Simulation summary

compound  symmetry  system  theory  remark  result
3C-silicon carbide  F4̄3m, #216  Na-on-C substitution (Na_C), +2 charge state, spin 1/2, Na relaxed off-center  DFT (PBEsol)  its small supercell probably lowers the symmetry; from a small supercell, whose images affect the defect strongly  sodium–silicon separation (2 closest Si atoms neighbouring Na or its initial position) 2.30 Å; interatomic distance between Na and the 3rd through 4th nearest of the silicon atoms neighboring it or its unrelaxed position 2.63 Å
monoclinic zirconium oxide  -  vanadium-on-Zr substitution, spin-1/2 center with charge 0 and roughly C1 symmetry  PBEsol on HSE06 geometries  -  combined contribution of all oxygen atoms to the net spin magnetisation 0.02 electrons; combined contribution of all vanadium atoms to the net spin magnetisation 0.95 electrons; combined contribution of all zirconium atoms to the net spin magnetisation 0.03 electrons